First-principles data

PtAu2MoO6 in P2_1/m, #11, NSP calculation
functional: DFT (r2SCAN)
density: 8.79 g/cm³
cohesive energy: 4.48 eV/atom

Fe5CoGaGe in P4/mmm, #123
functional: DFT (r2SCAN)
density: 8.18 g/cm³
energy above competing phases: 39 meV/atom
cohesive energy: 4.45 eV/atom
states at Fermi level: 0.48 per eV per atom